Computed values

At the r²SCAN level, alpha-GeTe (R3m) (+2% biaxial strain in the (0001) plane) shows a lattice constant a of 4.271 Å, a lattice constant c of 10.81 Å, a density of 5.842 g/cm³, a mean distance to the nearest neighbour of 2.844 Å, a shortest distance from Te to its first shell of neighbours of 2.844 Å and a longest distance from Te to its first shell of neighbours of 3.295 Å. In the lab, unstrained GeTe (rhombohedral, R3m) shows a = 4.156, c = 10.663 Å (hexagonal axes). In the lab, unstrained GeTe (rhombohedral, low-temperature, R3m) shows a density of 6.29 g/cm³ (x-ray density).